Computed values

Within r2SCAN+rVV10, Na2BaHgSb2 (space group Pmc21) is found to have a mass density of 5.64 g/cm³, an energy above the lowest-energy combination of other phases of -10 meV/atom and an E_coh of 2.52 eV per atom.
HgTi3N2 (space group P63/mmc, hexagonal) was studied in PBEsol, where its mass density equals 8.35 g/cm³, its energy above the lowest-energy combination of other phases equals 14 meV/atom and its DOS(EF) equals 0.28 per eV per atom.
Within r²SCAN, Lu3Ni2Ga4 (space group P-6) is found to have a mass density of 9.78 g/cm³, an energy above the lowest-energy combination of other phases of 17 meV/atom, an E_coh of 4.42 eV per atom and a DOS(EF) of 0.38 per eV per atom.
manganese(III) arsenate (space group P21/c, monoclinic) was studied in r2SCAN+U, where its mass density equals 4.46 g/cm³ and its energy above the lowest-energy combination of other phases equals -3 meV/atom.
Cu2HgIn2S5 (space group Cm) was studied in r²SCAN, where its mass density equals 5.39 g/cm³, its energy above the lowest-energy combination of other phases equals 13 meV/atom and its E_coh equals 3.32 eV per atom.
Within r²SCAN, BiMgSe2I (space group C2/m) is found to have a mass density of 5.99 g/cm³, an energy above the lowest-energy combination of other phases of 2 meV/atom and an E_coh of 2.95 eV per atom.
MgZn4O5 (space group P3m1) was studied in r²SCAN, where its mass density equals 5.13 g/cm³, its energy above the lowest-energy combination of other phases equals 22 meV/atom and its E_coh equals 4.04 eV per atom.
BaCu2Ga3 (space group Cmcm) was studied in r²SCAN, where its mass density equals 7.03 g/cm³, its energy above the lowest-energy combination of other phases equals -5 meV/atom, its E_coh equals 3.42 eV per atom and its DOS(EF) equals 0.22 per eV per atom.
Within r²SCAN, CsSbO2 (space group C2/c, monoclinic) is found to have a mass density of 4.94 g/cm³, an energy above the lowest-energy combination of other phases of -37 meV/atom and an E_coh of 3.84 eV per atom.
Pb5Ti5O14 (space group P1, triclinic) was studied in r2SCAN+U, where its mass density equals 7.41 g/cm³ and its energy above the lowest-energy combination of other phases equals 108 meV/atom.
Within r²SCAN, Zr6PdZn (space group Pm-3, cubic) is found to have a mass density of 7.26 g/cm³, an energy above the lowest-energy combination of other phases of 66 meV/atom, an E_coh of 5.17 eV per atom and a DOS(EF) of 1.27 per eV per atom.
RbBeBr3 (space group C2/m, monoclinic) was studied in r2SCAN+rVV10, where its mass density equals 3.77 g/cm³, its energy above the lowest-energy combination of other phases equals -4 meV/atom and its E_coh equals 3.37 eV per atom.
Ru2IrB2 (space group P4/mbm, tetragonal) was studied in r²SCAN, where its mass density equals 12.98 g/cm³, its energy above the lowest-energy combination of other phases equals 177 meV/atom, its E_coh equals 6.51 eV per atom and its DOS(EF) equals 0.51 per eV per atom.
When CuAlGeSe4 (tetragonal) is measured, the density is 4.75 g/cm³. Within r²SCAN, CuAlGeSe4 (space group I-4) is found to have a mass density of 4.86 g/cm³, an energy above the lowest-energy combination of other phases of -5 meV/atom and an E_coh of 3.64 eV per atom.
Within r²SCAN, Pt7Sn8OsS8 (space group P1, triclinic) is found to have a mass density of 9.81 g/cm³, an energy above the lowest-energy combination of other phases of 62 meV/atom and an E_coh of 4.62 eV per atom.
In experiments on BaMgF4 (orthorhombic, Cmc21), the density is 4.539 g/cm³ (293 K, X-ray density). barium magnesium fluoride (space group Cmcm, orthorhombic) was studied in r2SCAN+rVV10, where its mass density equals 4.73 g/cm³, its energy above the lowest-energy combination of other phases equals 13 meV/atom and its E_coh equals 5.32 eV per atom.
Within r²SCAN, CaYRuH6 (space group F-43m, cubic) is found to have a mass density of 4.33 g/cm³, an energy above the lowest-energy combination of other phases of 43 meV/atom, an E_coh of 3.58 eV per atom and a DOS(EF) of 0.24 per eV per atom.
Within r²SCAN, Cs2RbYBr6 (space group Fm-3m, cubic) is found to have a mass density of 3.53 g/cm³, an energy above the lowest-energy combination of other phases of 37 meV/atom and an E_coh of 3.53 eV per atom.
SrIrP (space group P213, cubic) was studied in r²SCAN, where its mass density equals 8.10 g/cm³, its energy above the lowest-energy combination of other phases equals -138 meV/atom, its E_coh equals 5.23 eV per atom and its DOS(EF) equals 0.21 per eV per atom.
Within r²SCAN, Ca24Ru5WO36 (space group P-1, triclinic) is found to have a mass density of 4.39 g/cm³, an energy above the lowest-energy combination of other phases of 50 meV/atom and an E_coh of 5.64 eV per atom.
NdZnAsO (space group P4/nmm, tetragonal) was studied in r2SCAN+rVV10, where its mass density equals 6.87 g/cm³ and its energy above the lowest-energy combination of other phases equals -100 meV/atom.
Within r²SCAN, Ce3NpO8 (space group R-3m) is found to have a mass density of 8.13 g/cm³, an energy above the lowest-energy combination of other phases of 1 meV/atom and an E_coh of 6.96 eV per atom.
CaBi2S2F4 (space group I4/mmm) was studied in r²SCAN, where its mass density equals 6.71 g/cm³, its energy above the lowest-energy combination of other phases equals 21 meV/atom and its E_coh equals 4.09 eV per atom.
Within r²SCAN, BaCu2Ga2 (space group C2/c, monoclinic) is found to have a mass density of 6.19 g/cm³, an energy above the lowest-energy combination of other phases of 36 meV/atom, an E_coh of 3.41 eV per atom and a DOS(EF) of 0.30 per eV per atom.
La2AgN (space group Cmcm) was studied in r2SCANh, where its mass density equals 7.27 g/cm³ and its energy above the lowest-energy combination of other phases equals 32 meV/atom.
Measurements on MoB (Cmcm) find a density of 8.4 g/cm³ (β). beta-molybdenum monoboride (space group Cmcm, orthorhombic) was studied in r²SCAN, where its mass density equals 8.60 g/cm³, its energy above the lowest-energy combination of other phases equals 12 meV/atom, its E_coh equals 6.41 eV per atom and its DOS(EF) equals 0.43 per eV per atom.
Within r²SCAN, Mn2Co3Si (space group P63/mmc) is found to have a mass density of 7.16 g/cm³, an E_coh of 4.49 eV per atom and a DOS(EF) of 0.562 per eV per atom.
In the lab, MoAlB (Cmcm) shows a density of 6.373 g/cm³. MoAlB MAB phase was studied in r2SCAN+rVV10, where its mass density equals 6.43 g/cm³, its energy above the lowest-energy combination of other phases equals -44 meV/atom, its E_coh equals 5.83 eV per atom and its DOS(EF) equals 0.22 per eV per atom.
Within r²SCAN, SrPt4P6 (space group C2/c, monoclinic) is found to have a mass density of 9.15 g/cm³, an energy above the lowest-energy combination of other phases of -25 meV/atom and an E_coh of 5.01 eV per atom.
La3Au4Al4 (space group Immm) was studied in r²SCAN, where its mass density equals 9.09 g/cm³, its energy above the lowest-energy combination of other phases equals 26 meV/atom, its E_coh equals 4.42 eV per atom and its DOS(EF) equals 0.66 per eV per atom.
Within r²SCAN, CoGaGe2 (space group Cmcm, orthorhombic) is found to have a mass density of 7.65 g/cm³, an energy above the lowest-energy combination of other phases of 167 meV/atom, an E_coh of 3.77 eV per atom and a DOS(EF) of 0.32 per eV per atom.
Ba2ZnF6 (space group I4/mmm, tetragonal) was studied in r²SCAN, where its mass density equals 5.56 g/cm³, its energy above the lowest-energy combination of other phases equals 4 meV/atom and its E_coh equals 4.87 eV per atom.